Computed values

Calculations on a wurtzite-type Al0.86Sc0.14N(0001) capacitor with V-terminated VN(111) electrodes at zero bias (8 cation planes thick, ordered alloy with zigzag chains of the rarer cation, rock-salt VN strained to fit the film, abrupt single-domain model) with HSE06 band edges on the r2SCAN+rVV10 line-up (remark: this method missed its lab check) yield an electron barrier height for polarization directed away from the interface of 1.46 eV, an n-type Schottky barrier with polarisation pointing towards the interface of 2.43 eV, a φ_Bp at the interface where P points from the electrode into the film of 3.41 eV and a hole SBH at the interface on the head side of the polarization vector of 2.45 eV. Calculations on Be on C's site next to interstitial C in C [Fd-3m] (charge -1, spin 1/2, about C1 symmetry, nucleus: C with 4 C at 1.49 to 1.56 Å, 2.17 Å from the atom with the most spin) with r2SCAN on HSE06 geometries (remark: this charge is never the stable one) yield an integrated spin magnetization in the atom's Voronoi volume of 0.036 electrons. Calculations on a B interstitial defect (B_i) in ordered Ga0.875Al0.125As [No. 216] (an ordered alloy) with DD-RSH-CAM (remark: a lower state may be missing; spin-orbit coupling matters here, and is left out; a charge may not be stable; this method missed its lab check) yield a (+1/0) donor level above the valence band of 1.18 eV, a (+1/0) donor level below the conduction band of 0.53 eV, a (0/−1) acceptor level above the valence band of 1.19 eV and a (0/−1) acceptor level below the conduction band of 0.52 eV. With harmonic transition-state theory on rev-vdW-DF2, we obtain for the reaction Ru(Me-amd)2(CO)2* → Ru(CH3NC(CH3)NCH2)(Me-amd)(CO)2* + H* on Al-terminated RuAl(100) precovered with 14.9 Al per nm² (1.61 nm² cell, Me-amd: N,N'-dimethylacetamidinate) (remark: this method missed its lab check on clean surfaces' barriers; the surface itself rearranges; the layer is metastable; may be too fast, as any rise to the separated fragments isn't counted) a log10 of the forward rate coefficient in s⁻¹ at 200 °C of -1.3, a log10 of the forward rate coefficient in s⁻¹ at 300 °C of 1.2, a log10 of the forward rate coefficient in s⁻¹ at 400 °C of 3.0 and a log10 of the reaction probability per gas-surface collision at 300 °C of -2.5.